- BaVZnF6 in P312: r²SCAN+D3(BJ) electron band mass 0.56 m_e
- NaRbTe in F-43m: r2SCAN meta-GGA electron band mass 0.28 m_e
- In3GaTe2Se2 in R3m: r²SCAN+D3(BJ) electron band mass 0.12 m_e
- CaMo2O4 in I41/amd: r2SCAN meta-GGA electron band mass 0.69 m_e
- Ag2ZnSiTe4 in I-42m: r2SCAN meta-GGA electron band mass 0.09 m_e
- C3A (Ca3Al2O6) in I4/mmm: vdW-DF2 electron band mass 0.52 m_e
- Cs3NbO4 in Imm2: WC electron band mass 0.51 m_e
- Mg2Si2GeO8 in C2: r²SCAN+D3(BJ)-ATM electron band mass 0.44 m_e
- Rb4AuHCl2 in P2/m: DFT (PBEsol) electron band mass 0.46 m_e
- GaAl2P2As in I-4m2: LDA (VWN) (remark: doubtful) electron band mass 0.34 m_e
- CaBiTe3 in C2/m: vdW-DF3-opt2 electron band mass 0.35 m_e
- Mg2AgInTe4 in I-42m: r2SCAN meta-GGA electron band mass 0.16 m_e
- Mg2ZnI6 in C2/m: r²SCAN+D3(BJ) electron band mass 0.86 m_e
- Cu2AlBSe4 in I-4: vdW-DF3-opt1 electron band mass 0.13 m_e
- SrMgO2 in P3121: vdW-DF3-opt2 electron band mass 0.39 m_e
- RbCdPO4 in I-4: DFT (PBEsol) electron band mass 0.54 m_e
- Sr3CaS4 in Pm-3m: SG4 electron band mass 0.40 m_e
- GaB2As2Sb in P3m1: DFT-LDA (remark: doubtful) electron band mass 0.33 m_e
- In6AlN7 in I-4m2: r2SCAN meta-GGA (remark: doubtful: the gap is so narrow that the bands may be inverted) electron band mass 0.04 m_e
- CaCdF2Cl2 in P2/m: rVV10 electron band mass 0.46 m_e
- K5AuO2S in P4/mmm: mBJ electron band mass 1.18 m_e
- Au3VS2Te2 in Cmm2: r2SCAN meta-GGA (remark: doubtful) electron band mass 1.59 m_e
- Ge2BiSbSe5 in Cm: r2SCAN meta-GGA (remark: doubtful: the gap is so narrow that the bands may be inverted) electron band mass 0.14 m_e
- Cs5ClI4 in Immm: r2SCAN meta-GGA electron band mass 0.37 m_e
- GeSi9 in I-4: GFN1-xTB (tight binding) (remark: doubtful) electron band mass 0.37 m_e
- Ca3SrTaNbO9 in P3m1: N12 electron band mass 0.84 m_e
- Cs4H4Se3S in Cm: r²SCAN+D3(BJ)-ATM electron band mass 0.39 m_e
- ZnInGaSeS2Te in P1: DFT (PBEsol) electron band mass 0.16 m_e
- Ba2SrTeS2 in Cm: r2SCAN meta-GGA (remark: doubtful: two programs disagree under PBEsol) electron band mass 0.45 m_e
- In2SiGeS6 in Cm: HSE06+D3(BJ) electron band mass 0.40 m_e
- KLi2BP2 in I4/mmm: DFT (PBEsol) (remark: doubtful) electron band mass 0.51 m_e
- Cs3RbCu2P2 in Pm: r²SCAN+SOC electron band mass 0.41 m_e